{"formula": "Si(100)-(2×1), with one NH2 and one H on each dimer, and every NH2 on the same side of the row", "case": "band of the symmetric N-H stretch of NH2 bonded to Si (4 modes per cell), 1.2 nm² cell", "xc": "r2SCAN+rVV10", "remark": "not checked against measurements; this method's intensities are noisy on Si and Ge, and weak ones by twofold or more", "infrared intensity (per cell, field normal to the surface) [km/mol]": 8.4}
{"formula": "hydroxylated m-HfO2(-111) with 2.3 terminal and 2.3 bridging OH groups per nm²", "case": "band of the rock of CH3 bonded to Si (the highest in wavenumber of 3 such; 3 modes per cell) at the reacting site after the step O-H* + SiMe3(NMe2) → O-SiMe3* + HNMe2, 1.3 nm² cell", "xc": "rev-vdW-DF2", "remark": "not checked against measurements; the product may have lower forms", "infrared intensity (per cell, field normal to the surface) [km/mol]": 5.1}
{"formula": "a-SiO2 surface at a coverage of 4.1 OH/nm²", "case": "band of the Si-O stretch of OH bonded to Si (mixed with the motion of the slab's own bonds; the lower in wavenumber of 2 such; one mode per cell) at the reacting site before the step O-H* + O-SiMe2(NMe2)* → (O)2SiMe2* + HNMe2 (earlier: SiMe2(NMe2)2 binds at O-H and loses NMe2 as HNMe2), 1.5 nm² cell", "xc": "rev-vdW-DF2", "remark": "not checked against measurements; one small patch, and a learned potential made the glass", "infrared intensity (per cell, field normal to the surface) [km/mol]": 8.8}
{"formula": "NH2/NH-terminated β-Si3N4(10-10) (4.5 NH2 nm⁻², 4.5 NH nm⁻²)", "case": "band of the symmetric N-H stretch of hydrogen-bonded NH2 bonded to Si (6 modes per cell), 1.3 nm² cell", "xc": "PBEsol", "remark": "not checked against measurements; rough, from few k-points", "infrared intensity (per cell, summed over both in-plane directions) [km/mol]": 1700}
{"formula": "OH/H-terminated Ge(100)-(2×1) (one of each per dimer, all OH on the same side of the dimer row)", "case": "band of the O-H stretch of OH bonded to Ge (the lower in wavenumber of 2 such; one mode per cell) at the reacting site after the step O-H* + HfCl4 → O-HfCl3* + HCl, 1.3 nm² cell", "xc": "rev-vdW-DF2", "remark": "not checked against measurements; the product may have lower forms", "infrared intensity (per cell, field normal to the surface) [km/mol]": 6.6}